Calculated properties

RPBE run on a 4-atom Mg cluster on bare NiSi(010), in the setting Pnma, whose b is the shortest axis, lowest form found, unreacted with the surface (remark: the same calculation in r2SCAN+rVV10 missed its lab check; a larger cell may hold a lower, longer shape; the thin slab distorts; the surface is metastable, as it has a lower form) finished: binding energy per atom against isolated adatoms (positive if bound) = -0.17 eV, energy to detach one atom as an isolated adatom = -0.60 eV, energy per atom relative to the bulk metal = -0.49 eV, binding energy per atom against free atoms (positive if bound) = 1.83 eV, energy to split into adsorbed clusters of 2 and 2 atoms = -0.61 eV
HISS run on N vacancy with added F near the interface of h-BN on monolayer MoS2, 1.8 Å into the h-BN from interface 1 (remark: one site in one model; a metastable level in HSE06; includes a wider rearrangement of the stack; its depth differs with its charge; the same calculation in HSE06 missed its lab check) finished: transition level above valence band of monolayer MoS2 (+1/0) = 0.97 eV
r²SCAN+rVV10 run on otherwise H-covered Si(001)-2×1, band of the twist of GeH2 bonded to two Ge (one mode per cell) at the reacting site after the step Ge2H6(g) → Ge2H5* + H* (at the two atoms of one dimer (bare Ge and bare Ge)), 2.4 nm² cell (remark: not checked against measurements; the product may have lower forms) finished: infrared intensity (per cell, field normal to the surface) = 11 km/mol
HSE run on O on C's site with added H near the interface of SiO2 on the polar faces of 4H-SiC, 4.2 Å into the 4H-SiC from interface 1, the Si face, (0001), of 4H-SiC against SiO2 (remark: one site in one model; not checked against measurements) finished: passivation reaction energy (negative if exothermic) exchanging atoms with H2 molecules (Fermi level at mid-gap of 4H-SiC) = 0.10 eV
r²SCAN+rVV10//rev-vdW-DF2 run on MoCl5(g) + 9/2 SiH3N(CH3)2(g) → MoSi2(s) + 9/2 CH3NCH2(g) + 5/2 SiCl2(g) + 9 H2(g) (remark: this method missed its lab check, putting depositions too far uphill) finished: electronic reaction energy = 6.51 eV, reaction free energy with each gas at 1 bar (200 °C) = -1.00 eV, reaction free energy with each gas at 1 bar (300 °C) = -2.32 eV, reaction free energy with each gas at 1 bar (400 °C) = -3.65 eV
B3LYP-D4/C-PCM run on third intermediate (INT3) in the aqueous cleavage of the Ta-O bond of TaO(OH)2-OTaO(OH)2, a cluster model of Ta2O5, by the HF2⁻ anion, 3 further explicit waters, etchant at 1 mol/L, a path on which the metal first binds the new group; at this point: with the bond whole and a new group other than water on the metal finished: Ta-O distance (bond to the leaving group) = 1.889 Å
r²SCAN run on cubic yttrium(III) oxide (Ia-3), pair made of Ca substituting for Y and Ca substituting for Y, lowest-energy configuration for each charge state (remark: the pair may not be bound; not checked against measurements) finished: relaxation volume (charge -2, Fermi level at the valence band top) = 6.6 Å³, relaxation volume (charge -2, Fermi level at the conduction band bottom) = -2.1 Å³, slope of the formation energy with tensile biaxial strain in the (001) plane (charge -2, Fermi level at the valence band top, minimum over orientations) = -64 meV/%, slope of the formation energy with tensile biaxial strain in the (001) plane (charge -2, Fermi level at the valence band top, maximum over orientations) = -59 meV/%, slope of the formation energy with tensile strain under uniaxial stress along [110] (charge -2, Fermi level at the valence band top, minimum over orientations) = -30 meV/%, slope of the formation energy with tensile strain under uniaxial stress along [110] (charge -2, Fermi level at the valence band top, maximum over orientations) = -19 meV/%
binary-encounter-Bethe (BEB) theory on Hartree-Fock orbitals with an ωB97M-V threshold run on gaseous Cr(C2H4)(CO)5, name: pentacarbonyl(ethylene)chromium (remark: not checked against measurements; its ionization threshold is unsure) finished: peak total electron-impact ionization cross section = 20.9 Å², electron energy at the peak of the ionization cross section = 94 eV
ωB97X-D3(BJ) run on gaseous CoCp(PMe3), name: (cyclopentadienyl)(trimethylphosphine)cobalt finished: shortest Co-C distance (center to ligand) = 2.128 Å, longest Co-C distance (center to ligand) = 2.225 Å, Co-P distance = 2.182 Å, Cp-Co-P angle = 139 degrees
r²SCAN run on zinc-blende GaP (F-43m), Te on P's site next to Zn on Ga's site, charge 0, atom: Ga with 3 P at 2.34 Å and 1 Te at 2.61 Å, 2.6 Å from the defect finished: Bader charge of Ga (ground state) = 0.76 e, change in the Bader charge of Ga (from the perfect crystal) = -0.04 e
HSE run on hexagonal lanthanum(III) oxide, C substituting for O, N↑ − N↓ equivalent to 0 μB at q = +4 and 1 μB at q = +3, higher-lying local minimum at q = +3 (remark: it has rearranged away from the named sites; one charge is never the lowest (negative U); an unsure charge correction; the host also self-traps holes; such values missed their lab check) finished: emission width at 0 K (hole capture at charge +3) = 0.57 eV
r²SCAN with HSE06 band edges run on tetragonal BaTiO3 (P4mm), interstitial Au (remark: the perfect host is probably unstable at 0 K; a lower state may be missing; spin-orbit coupling matters here, and is left out; less sure for a partly filled d or f shell; the host's gap is unsure) finished: transition level above valence band (+3/+1) = 2.33 eV, transition level below conduction band (+3/+1) = 0.98 eV
PBE0-D3(BJ)/SMD//B3LYP-D4 run on reaction of the SiGe model cluster Ge(OH)3-SiH3 with OH⁻ and N(CH3)4⁺ in water that breaks the Ge–Si bond, associative route in 1 M pre-associated etchant with 3 extra explicit solvent waters (remark: this method missed its lab check; ωB97M-V's barriers for Ge and SiGe are far above those from measured etch rates) finished: Gibbs energy barrier at 25 °C (largest rise from the reactants or any minimum reached first) = 82.6 kJ/mol, log10 of the Eyring rate per bond in s⁻¹ (25 °C, 1 mol/L of preassociated etchant) = -1.7
rev-vdW-DF2//r²SCAN+rVV10 run on hydroxylated m-ZrO2(001) (7.5 bridging OH/nm²) after adsorption of 1.9 HCl/nm², removal of one surface atom as H2O(g), lateral cell area of 1.07 nm² (remark: not checked against measurements; an upper bound) finished: removal energy (at the easiest site found, with any ligands taken from the surface) = 1.55 eV
r²SCAN run on vacant N site near the boundary between non-crystalline Al2O3 and non-crystalline Si3N4, interface 2, depth 4.1 Å into a-Si3N4, 2 silicon neighbors (remark: one site in one model; shallow levels aren't counted) finished: stable charge with the Fermi level at the VBM of amorphous Si3N4 = 1 e, stable charge with the Fermi level at the CBM of amorphous Si3N4 = -1 e
harmonic transition-state theory on optB88-vdW//rev-vdW-DF2 run on reaction Cu(acac)* → Cu(CH3C(O)CHC(CH2)O)* + H* on Al/Cu-terminated θ-CuAl2(101), acac: acetylacetonate (remark: the same calculation in rev-vdW-DF2 missed its lab check on barriers) finished: log10 of the forward rate constant in s⁻¹ (200 °C) = 1.2, log10 of the forward rate constant in s⁻¹ (300 °C) = 3.0, log10 of the forward rate constant in s⁻¹ (400 °C) = 4.3
r²SCAN run on amorphous InGaZnO4 (cooled at 3 K/ps), O atom (bonded to 1 In and 2 Ga; 2.94 Å from the defect) at an O vacancy (charge +2; the missing O was bonded to 1 In, 1 Ga and 1 Zn; nearest metals In at 2.1 Å, Ga at 2.4 Å, Zn at 2.7 Å, Ga at 3.6 Å and Ga at 3.7 Å) (remark: not checked against measurements; a learned potential made the glass; includes a lasting rearrangement of the glass; without the cell's charged background, about 0.2 eV higher per unit of positive charge; with the core hole its sign may differ) finished: initial-state O 1s binding-energy shift (relative to its element's mean in the defect-free film) = 1.30 eV, initial-state O 1s binding-energy shift (relative to the same atom without the defect) = 0.81 eV
HSE06 on r²SCAN geometries run on amorphous In-Ga mixed oxide with a molar In-to-Ga ratio of 3:1, In atom (bonded to 6 O; 3.18 Å from the defect) at an O vacancy holding two H (charge +2; as one H on metal and a hydroxyl; the missing O was bonded to 3 In and 1 Ga; nearest metals Ga at 2.0 Å, In at 2.1 Å, In at 2.2 Å, In at 2.4 Å and In at 3.6 Å) (remark: such values missed their lab check, which had only other elements; a learned potential made the glass) finished: quadrupole coupling C_Q of ¹¹⁵In = 160 MHz
ωB97M-V//PBE0-D3(BJ) run on gas-phase reaction ZnMe(OEt) → ZnHMe + MeCHO (remark: not checked against measurements) finished: Gibbs energy of reaction at 500 K and 1 bar = 25 kJ/mol, Gibbs energy of reaction at 700 K and 1 bar = -6 kJ/mol
HSE06 on r²SCAN geometries run on indium(III) phosphide (F-43m), Sb_P substitutional defect at a 30° Shockley partial with In core, Burgers vector 1/6⟨112⟩, line along ⟨110⟩, glide plane (111), core structure: glide set, with its core atoms paired along the line, one defect per 16.7 Å of line (remark: the same calculation in r2SCAN missed its lab check in Si) finished: binding energy to the dislocation (positive if they attract, charge 0) = 0.33 eV
HSE06 (partly with r²SCAN force constants) + T-matrix and Boltzmann transport run on rutile germanium oxide (P42/mnm), Al interstitial, direction-averaged, q = +3, n_def = 1e20 cm⁻³, carrier-phonon scattering not included (remark: the same calculation in r2SCAN missed its lab check on dopants that give free carriers; the defect's scattering is probably a little low) finished: reduction of the lattice thermal conductivity at 300 K = 39 %, added thermal resistivity at 300 K = 12 m K/kW
r²SCAN ΔSCF on r²SCAN+rVV10 geometries run on α-quartz SiO2(10-10) with 7.6 vicinal silanols per nm², C atom (in C2H6In; bonded to 3 H and In; one of 2 alike) of the adsorbed product of the step O-H* + InMe3 → O-InMe2* + CH4, areal coverage of 0.76 per square nanometer (remark: its lab check passed, but had no case like this; the product may have lower forms) finished: core-level C 1s binding energy (from the vacuum level of the adsorbate-free surface, calibrated to one measured line) = 289.37 eV
GGA-PBEsol run on hydroxylated (0001) surface of α-Al2O3 at a bridging OH coverage of 15.3 nm⁻², band of the antisymmetric Hf-O stretch of O bonded to two Al and Hf (mixed with the skeletal bend at Al bonded to six O; one mode per cell) at the reacting site before the step O-H* + (O)2HfCl2* → (O)3HfCl* + HCl (earlier: HfCl4 binds at O-H and loses Cl as HCl, then the grafted group loses Cl as HCl to another O-H), lateral cell size 1.4 nm² (remark: not checked against measurements; less sure, as it couples to atoms that were held; rough, from few k-points) finished: infrared intensity (per cell, summed over both in-plane directions) = 420 km/mol
GGA-PBEsol run on zinc-blende indium(III) arsenide, H substituting for As, neutral, H relaxed off-center, resembling a vacancy-interstitial pair (remark: from a small supercell, whose images affect the defect strongly; the host's gap nearly or wholly closes in this functional; rough, as a distortion around the defect is nearly unstable) finished: on-site force constant of H (softest direction) = 0.9 eV/Å², on-site force constant of H (intermediate direction) = 1.2 eV/Å², on-site force constant of H (stiffest direction) = 3.4 eV/Å²
r²SCAN on r²SCAN+rVV10 geometries run on O-precovered Ru(0001) (0.25 ML, hcp sites, 2×2), W atom (in F5W; bonded to 5 F, and to O of the surface) of the adsorbed product of the step WF6 → WF5* + F*, areal coverage of 0.99 per square nanometer (remark: the product may have lower forms) finished: Bader charge of W (ground state) = 3.22 e, Bader charge of W (with the core hole, counting its charge) = 2.87 e, adsorbate's gain of Bader electrons with the core hole (which overstates the charge transfer) = 1.17
r²SCAN run on amorphous Ga-Zn mixed oxide with a molar Ga-to-Zn ratio of 2:1, O atom (bonded to 2 Ga and 1 Zn; 3.15 Å from the defect) at an O vacancy holding one H (charge -1; as H on metal; the missing O was bonded to 3 Ga; nearest metals Ga at 1.2 Å, Ga at 1.8 Å, Ga at 2.8 Å, Ga at 2.9 Å and Zn at 3.5 Å) (remark: such values missed their lab check; a learned potential made the glass; metals trap two of the electrons) finished: quadrupole coupling C_Q of ¹⁷O = 5.45 MHz, field-gradient asymmetry η = 0.81
HSE06 ΔSCF on r²SCAN geometries run on amorphous In-Ga-Zn-O (In:Ga:Zn = 3:2:1), Ga atom (neighbours O at 1.84, 1.84 and 1.95 Å; H at 1.60 Å; nearest metal Zn at 2.83 Å; 1.6 Å from the defect) at an O vacancy holding one H (charge +1; as H on metal; the missing O was bonded to 1 In, 1 Ga and 2 Zn; nearest metals Ga at 1.9 Å, Zn at 2.3 Å, In at 2.5 Å, Zn at 2.6 Å and Ga at 3.2 Å) (remark: not checked against measurements; a learned potential made the glass; includes a lasting rearrangement of the glass; without the cell's charged background, about 0.2 eV higher per unit of positive charge) finished: core-level Ga 2p binding-energy shift (relative to its element's mean in the defect-free film) = 0.49 eV
optB88-vdW//rev-vdW-DF2 run on reaction Ir(C2H4)(acac)* → Ir(acac)* + C2H4* on Ir(100), acac: acetylacetonate (remark: the same calculation in rev-vdW-DF2 missed its lab check) finished: activation barrier from the adsorbed reactant = 1.32 eV
ωB97M-V/SMD//B3LYP-D4 run on aqueous-phase reaction SiF3-Si(SiH3)(GeH3)2 + F⁻ (Si–Si cleavage, SiGe cluster model), plus 3 explicit H2O, etchant conc. 1 M, proceeding associatively (remark: this method missed its lab check) finished: Gibbs energy of the first intermediate relative to the separated reactants (adduct, 25 °C) = -26.8 kJ/mol, Gibbs energy of the second transition state relative to the separated reactants (Si-O forms, 25 °C) = -4.6 kJ/mol, Gibbs energy of the second intermediate relative to the separated reactants (adduct, 25 °C) = -15.9 kJ/mol, Gibbs energy of the third transition state relative to the separated reactants (Si-Si breaks and H transfer, 25 °C) = 21.0 kJ/mol, Gibbs energy of the third intermediate relative to the separated reactants (with the bond broken and a new group on the center, 25 °C) = 5.0 kJ/mol, Gibbs energy of the product complex relative to the separated reactants (25 °C) = -119.2 kJ/mol
RPBE//r²SCAN+rVV10 run on CoCl2(10-14) with one added CoCl2 unit, reaction CoH2* → CoH2(g) at the added Co atom (originally bonded to 4 Cl), 1.49 nm² cell (remark: not checked against measurements; a state may be metastable; another spin state is close in energy; its electronic state is in doubt) finished: desorption energy of the etch product = 1.91 eV
r²SCAN run on W substituting for Al at the coincidence interface of NiAl(110) with O-terminated α-quartz SiO2(0001), one solute atom per 1.74 nm², matched at 15:8 surface cells, rotated by 30°, SiO2 strained by 2.9% and 0.8% (remark: not checked against measurements; an idealized interface, with no sites tried inside the SiO2; the partner has distorted; the conductor would break within itself first; the fracture surfaces are metastable; the bare oxygen-rich face may have a lower form) finished: free-surface segregation energy from a substitutional site in bulk NiAl (negative if bound) (solute on the NiAl fracture surface) = -0.55 eV
r²SCAN run on amorphous In-Ga-Zn oxide (In:Ga:Zn = 2:1:3), In atom (neighbours O at 2.10, 2.13, 2.15, 2.17 and 2.21 Å; nearest metal In at 3.20 Å; 4.49 Å from the defect) at an O vacancy with one H 2.9 Å away (charge 0; as H on metal; the missing O was bonded to 3 In; the metals nearest to the vacant site are In at 2.1 Å, In at 2.5 Å, In at 2.6 Å, Ga at 2.7 Å and Ga at 3.1 Å) (remark: a learned potential made the glass; the structure isn't a minimum in HSE06; it may ionize in a larger cell; this form is never the stable one in HSE06) finished: net s spin on the atom (in its PAW sphere) = 0.005 electrons, net p spin on the atom (in its PAW sphere) = 0.000 electrons, net d spin on the atom (in its PAW sphere) = 0.001 electrons